When a pair made of sulfur at the arsenic position and a vacancy on the gallium sublattice in zinc-blende AsGa (space group F-43m) (charge 0, spin 1, about Cs symmetry, nucleus: As with 4 Ga at 2.45 to 2.48 Å, 4.09 Å from the atom with the most spin, mean of 2 alike) is calculated with r2SCAN on HSE06 geometries (remark: the ground state is unsure), the arsenic-75 quadrupolar coupling constant C_Q is 14.3 MHz and the integrated spin magnetization in the atom's Voronoi volume is 0.046 electrons.